First-principles data

rVV10+U+SOC gives SmNiO3 in Pm-3m (started as P4/mmm) a net magnetic moment μ of 1.2 μB/atom.
BEEF-vdW predicts that the Fe-Pd-Ni compound FePd4Ni4 in I4/mmm (-1.5% equibiaxial strain in (110)) has a net magnetic moment μ of 0.8 μB/atom.
revTPSS predicts that BaIrSnO6 (barium iridium tin oxide) in P312 (remark: doubtful: the run may have ended in a false, metastable or unconverged electronic or spin state) has a net magnetic moment μ of 0.0 μB/atom.
r2SCAN+rVV10 predicts that MnS2 (manganese sulfide) in P63mc (-3.6% biaxial strain in (0001), no Poisson relaxation) has a net magnetic moment μ of 1.0 μB/atom.
vdW-DF-cx gives C10H24N2NiO6 in C2 (under an applied pressure of 3 GPa) a net magnetic moment μ of 0.0 μB/atom.
LDA+SOC predicts that the Mn-Pt-Rh compound MnPtRh2 in P4/mmm (under an applied pressure of 2.5 GPa) has a net magnetic moment μ of 0.7 μB/atom.
DFT-LDA gives PuNTe in P4/nmm (+3% equibiaxial strain in (001)) a net magnetic moment μ of 1.2 μB/atom.
r2SCAN meta-GGA gives Mn2S3 (manganese sulfide) in R-3c a net magnetic moment μ of 0.0 μB/atom.
PBEsol+SOC gives NbCr3C4 (niobium chromium carbide) in Pm-3m a net magnetic moment μ of 0.5 μB/atom.
DFT (PBEsol) gives Mn2MoN (manganese molybdenum nitride) in R3m (+1% equibiaxial strain in (11-20)) a net magnetic moment μ of 0.4 μB/atom.
r2SCAN meta-GGA predicts that the Ni-Cu-Zn compound Ni2CuZn in Fm-3m (lattice parameters set to Ni2CuSn values) has a net magnetic moment μ of 0.0 μB/atom.
r2SCAN meta-GGA predicts that ScCr2Ge2 (scandium chromium germanide) in I4/mmm (-1% equibiaxial strain in (001)) has a net magnetic moment μ of 0.0 μB/atom.
WC gives Fe5Sn in P-3m1 (-4.5% biaxial strain in the (0001) plane) a net magnetic moment μ of 1.7 μB/atom.
DFT (PBEsol) predicts that the Ti-Pt-Al compound TiPt2Al4 in R-3m (-0.75% equibiaxial strain in (11-20)) has a net magnetic moment μ of 0.1 μB/atom.
rVV10 gives C2H4N2NiO4 in P21/c (remark: not the ground state) a net magnetic moment μ of 0.2 μB/atom.
r2SCAN meta-GGA gives the Sc-Co-Pt compound Sc4CoPt3 in Pmm2 a net magnetic moment μ of 0.0 μB/atom.